## YNi₃B (Imma)
r²SCAN results
states at the Fermi level: 0.51 per eV per atom

## MgPd5Si2 (Immm)
r²SCAN results
states at the Fermi level: 0.31 per eV per atom

## HoRhGe (Pnma)
r²SCAN results
states at the Fermi level: 0.39 per eV per atom

## Zr₁₀VBi₅ (I422)
r²SCAN results
states at the Fermi level: 0.60 per eV per atom

## YScPdAu (Amm2)
r²SCAN results
states at the Fermi level: 0.60 per eV per atom

## Sr₃TcO₆ (P2₁/c)
r²SCAN results
states at the Fermi level: 0.20 per eV per atom

## Rb₄LiPa₃Te₈ (R-3m)
r2SCAN+rVV10 results
states at the Fermi level: 0.45 per eV per atom

## Pd₃Ag₄Au₄ (Immm)
r²SCAN results
states at the Fermi level: 0.28 per eV per atom

## SrCuAs₂ (Cmcm)
r²SCAN results
states at the Fermi level: 0.28 per eV per atom

## ordered MgGa₀.₅Al₀.₅ (P2₁/m)
r²SCAN results
states at the Fermi level: 0.28 per eV per atom

## Ca2Rh5AlSi2 (P4/mbm)
r²SCAN results
states at the Fermi level: 0.26 per eV per atom

## HfCu₈Au₃ (R3m)
r²SCAN results
states at the Fermi level: 0.33 per eV per atom

## FeRuRhSn (F-43m)
r²SCAN results
states at the Fermi level: 0.52 per eV per atom

## VCo₆Ga (P4/mmm)
r²SCAN results
states at the Fermi level: 0.82 per eV per atom

## YNiCu₂ (R3m)
r²SCAN results
states at the Fermi level: 0.50 per eV per atom

## Ag₂Bi (Fd-3m)
r²SCAN results
states at the Fermi level: 0.29 per eV per atom

## Pt₂VSe₆ (P2₁/m)
r2SCAN+rVV10 results
states at the Fermi level: 0.16 per eV per atom

## Pd14AuSb (Amm2)
r²SCAN results
states at the Fermi level: 1.18 per eV per atom

## LaRuSn₃ (Pm-3n)
r²SCAN results
states at the Fermi level: 0.54 per eV per atom

## Au2GaSn8 (C2/m)
r²SCAN results
states at the Fermi level: 0.40 per eV per atom

## Mg₂ZnGa (P2₁/m)
r²SCAN results
states at the Fermi level: 0.27 per eV per atom

## MnNi₅Te (P4/mmm)
r²SCAN results
states at the Fermi level: 0.54 per eV per atom

## Ag₃Zn (I4/mmm)
r²SCAN results
states at the Fermi level: 0.26 per eV per atom

## YMg₂GeN (P4/mmm)
r²SCAN results
states at the Fermi level: 0.033 per eV per atom

## LaRh₂GaSb (P4/nmm)
r²SCAN results
states at the Fermi level: 0.87 per eV per atom

## Sc₅In (Cmmm)
r²SCAN results
states at the Fermi level: 0.56 per eV per atom

## SrSn₈ (I4/mmm)
r²SCAN results
states at the Fermi level: 0.56 per eV per atom

## LaIn₂ (Imma)
r²SCAN results
states at the Fermi level: 0.43 per eV per atom

## CrFeIr₂ (Pmmm)
r²SCAN results
states at the Fermi level: 0.47 per eV per atom

## LaRhIrGa2 (I-4m2)
r²SCAN results
states at the Fermi level: 0.42 per eV per atom

## Sc₄CO (Imma)
r²SCAN results
states at the Fermi level: 0.68 per eV per atom

## Hf5Rh4Zn (P4/mmm)
r²SCAN results
states at the Fermi level: 0.67 per eV per atom